First-principles data

formula & symmetry & system & theory & density of states within about 0.4 eV of the Fermi level [states/eV per atom] \\
\hline
trigonal TiMo$_2$Si$_2$C$_5$ & P3m1 & Ga substituting for Si (site 1 of 2), 1 of 8 replaced & r²SCAN+D3(BJ)-ATM & 0.458 \\